Calculated properties

Task: estimate the r2SCAN result for Ta5Cr4Fe in P4/mmm.
Answer: elastic constant (C11) 377 GPa, elastic constant (C12) 138 GPa, elastic constant (C13) 126 GPa, elastic constant (C33) 358 GPa, elastic constant (C44) 73.9 GPa and elastic constant (C66) 76.4 GPa

Q: What does r2SCAN give for CoGaY2 in P2_1/m?
A: The elastic constant (C11) is 106 GPa, the elastic constant (C12) is 46.2 GPa, the elastic constant (C13) is 42.8 GPa, the elastic constant (C22) is 82.1 GPa, the elastic constant (C23) is 62.2 GPa and the elastic constant (C33) is 86.4 GPa.

Task: estimate the r2SCAN result for Ba2AuZnGe2 in P-6m2.
Answer: elastic constant (C11) 97.5 GPa, elastic constant (C12) 40.1 GPa, elastic constant (C13) 25.2 GPa, elastic constant (C33) 73.9 GPa and elastic constant (C44) 26.7 GPa

Task: estimate the r2SCAN result for MgAu2(SO4)4 in Fdd2.
Answer: elastic constant (C44) 12.7 GPa, elastic constant (C55) 30.4 GPa and elastic constant (C66) 22.9 GPa

Task: estimate the r2SCAN+U result for MgO10V4 in P-1.
Answer: elastic constant (C45) 2.7 GPa, elastic constant (C46) 7.2 GPa and elastic constant (C56) 0.1 GPa

Q: What does r2SCAN give for BaAg2RuF8 in P2/m?
A: The elastic constant (C44) is 9.9 GPa, the elastic constant (C55) is 11.2 GPa, the elastic constant (C66) is 11.7 GPa, the elastic constant (C15) is -11.8 GPa, the elastic constant (C25) is -5.5 GPa and the elastic constant (C35) is -13.2 GPa.

Task: estimate the r2SCAN result for Sc4PSeS2 in P2/m.
Answer: elastic constant (C11) 175 GPa, elastic constant (C12) 53.5 GPa, elastic constant (C13) 65.0 GPa, elastic constant (C22) 177 GPa, elastic constant (C23) 66.7 GPa and elastic constant (C33) 159 GPa

Task: estimate the r2SCAN+rVV10 result for C20H30N8O8 in P-1.
Answer: elastic constant (C24) -1.5 GPa, elastic constant (C25) 0.2 GPa, elastic constant (C26) -4.5 GPa, elastic constant (C34) -1.5 GPa, elastic constant (C35) -1.2 GPa and elastic constant (C36) 0.9 GPa

Q: What does r2SCAN+rVV10 give for Mo2S3Se in P-6m2?
A: The elastic constant (C11) is 221 GPa, the elastic constant (C12) is 56.6 GPa, the elastic constant (C13) is 10.7 GPa, the elastic constant (C33) is 48.8 GPa and the elastic constant (C44) is 15.5 GPa.

Task: estimate the r2SCAN result for Tb2O3 in C2/m.
Answer: elastic constant (C11) 201 GPa, elastic constant (C12) 135 GPa, elastic constant (C13) 90.0 GPa, elastic constant (C22) 279 GPa, elastic constant (C23) 102 GPa and elastic constant (C33) 309 GPa

Q: What does r2SCAN give for Rh2Sc7Se2 in Imm2?
A: The elastic constant (C44) is 35.7 GPa, the elastic constant (C55) is 49.3 GPa and the elastic constant (C66) is 53.3 GPa.

Task: estimate the r2SCAN result for La2Rh4Ge3P in P-4m2.
Answer: elastic constant (C11) 221 GPa, elastic constant (C12) 97.8 GPa, elastic constant (C13) 109 GPa, elastic constant (C33) 203 GPa, elastic constant (C44) 63.4 GPa and elastic constant (C66) 46.8 GPa

Task: estimate the r2SCAN+rVV10 result for Rb2Mn2C12O12·2H2O in P2_1/c.
Answer: elastic constant (C46) -1.5 GPa

Q: What does r2SCAN+rVV10 give for NiSe4V in Cm?
A: The elastic constant (C44) is 18.7 GPa, the elastic constant (C55) is 13.2 GPa, the elastic constant (C66) is 24.1 GPa, the elastic constant (C15) is -2.2 GPa, the elastic constant (C25) is -1.3 GPa and the elastic constant (C35) is -18.1 GPa.

Task: estimate the r2SCAN+rVV10 result for C14H24F4N4Ti in P-1.
Answer: elastic constant (C11) 33.0 GPa, elastic constant (C12) 13.5 GPa, elastic constant (C13) 9.9 GPa, elastic constant (C22) 27.9 GPa, elastic constant (C23) 7.6 GPa and elastic constant (C33) 21.7 GPa

Task: estimate the r2SCAN+U+rVV10 result for C12H18MnO14S2 in P-1.
Answer: elastic constant (C11) 43.9 GPa, elastic constant (C12) 16.4 GPa, elastic constant (C13) 26.7 GPa, elastic constant (C22) 18.2 GPa, elastic constant (C23) 14.8 GPa and elastic constant (C33) 61.6 GPa

Task: estimate the r2SCAN+rVV10 result for MgMo6Te6 in C2/m.
Answer: elastic constant (C44) 13.1 GPa, elastic constant (C55) 21.2 GPa, elastic constant (C66) 11.4 GPa, elastic constant (C15) 8.4 GPa, elastic constant (C25) 4.0 GPa and elastic constant (C35) 8.0 GPa

Task: estimate the r2SCAN result for F6SnTi in Fm-3m.
Answer: elastic constant (C11) 127 GPa, elastic constant (C12) 20.1 GPa and elastic constant (C44) 3.8 GPa

Q: What does r2SCAN give for Ba4Ir3O12Ti in R-3m?
A: The elastic constant (C11) is 220 GPa, the elastic constant (C12) is 97.8 GPa, the elastic constant (C13) is 90.7 GPa, the elastic constant (C33) is 277 GPa, the elastic constant (C44) is 38.6 GPa and the elastic constant (C14) is 5.0 GPa.

Task: estimate the r2SCAN result for B2Ru5SiZr2 in P4/mbm.
Answer: elastic constant (C11) 446 GPa, elastic constant (C12) 204 GPa, elastic constant (C13) 144 GPa, elastic constant (C33) 479 GPa, elastic constant (C44) 116 GPa and elastic constant (C66) 164 GPa

Task: estimate the r2SCAN result for AlCa3N3 in P2_1/c.
Answer: elastic constant (C46) 10.3 GPa

Task: estimate the r2SCAN+rVV10 result for C11H12OS2 in P-1.
Answer: elastic constant (C45) 2.9 GPa, elastic constant (C46) -3.0 GPa and elastic constant (C56) -5.1 GPa

Task: estimate the r2SCAN result for Ta3NbGe2C2 in P3m1.
Answer: elastic constant (C11) 318 GPa, elastic constant (C12) 158 GPa, elastic constant (C13) 173 GPa, elastic constant (C33) 335 GPa, elastic constant (C44) 189 GPa and elastic constant (C14) 0.3 GPa

Q: What does r2SCAN+rVV10 give for CrRhTe4 in P2/m?
A: The elastic constant (C11) is 50.8 GPa, the elastic constant (C12) is 35.4 GPa, the elastic constant (C13) is 34.9 GPa, the elastic constant (C22) is 97.6 GPa, the elastic constant (C23) is 38.4 GPa and the elastic constant (C33) is 86.3 GPa.